The band of the rock of CH3 bonded to Si (mixed with the antisymmetric Si-C stretch of CH3 bonded to Si; the 3rd highest in wavenumber of 3 such; one mode per cell) at the reacting site after the step O-H* + SiMe3(OMe) → O-SiMe2(OMe)* + CH4 on amorphous SiO₂ surface carrying 4.1 × 10¹⁴ OH/cm² (simulation cell of 1.5 nm²) was studied in rev-vdW-DF2 (remark: such values missed their lab check in r2SCAN+rVV10; one small patch, and a learned potential made the glass; the product may have lower forms), where its harmonic vibrational frequency equals 676 cm⁻¹.